Computed values

tetragonal sodium borohydride (P42/nmc)
functional: the Bethe-Salpeter equation for an X-ray absorption spectrum (on r2SCAN's bands)
Bethe–Salpeter B 1s photoabsorption cross section at the lowest-energy peak: 6.998 Mb